DFT results

Crystal & Symmetry & Theory & KR (300 K, MLIP) [GPa] \\
\hline
Si5As2 & Cmcm & a learned potential, Reuss's bound at 300 K, on a structure that the potential relaxed and DFT didn't & 54.2 \\